DFT results

r2SCAN predicts that an O atom (bonded to 4 In; to 3 In without the defect; 3.18 Å from the defect) at an O vacancy (charge 0; the missing O was bonded to 1 In, 1 Ga and 1 Zn; nearest metals Zn at 1.6 Å, Ga at 1.8 Å, In at 2.5 Å, Zn at 2.6 Å and In at 3.1 Å) in underdense amorphous InGaZnO4 of density 5.24 g/cm³ (remark: such values missed their lab check; a learned potential made the glass) has a C_Q (e²qQ/h) of ¹⁷O of -3.84 MHz and an electric field gradient asymmetry parameter of 0.42.